First-principles data

| crystal | symmetry | system | method | volume [Å³ per atom] |
|---|---|---|---|---|
| cubic Sr3Li | Pm-3m | - | PBEsol | 45.2 |
| tetragonal ordered AuBr0.5I0.5 | P-421m | uniaxial [110] strain of -0.5% | r2SCAN+D3(BJ) | 29.8 |